Simulation summary

Formula & System & Theory & Remark & Final KE of the retained atoms (t = 169 fs) [eV] & Final potential energy gain after 169 fs [eV] & Energy lost to the surrounding solid (modeled as damping) by the end of the simulation at 169 fs [eV] \\
\hline
bare TiN(100) & one impact of a neutral 25 eV O atom, incident along the normal, aimed at a point 0.1 Å from the highest Ti atom, on a line that passes 0.10 Å from Ti 0.2 Å below the top and 0.10 Å from N 2.2 Å below the top, slab at 0 K & r2SCAN molecular dynamics & the pseudopotentials make the closest collision's repulsion too high; one trajectory, not a mean & 5.46 & 6.69 & 2.56 \\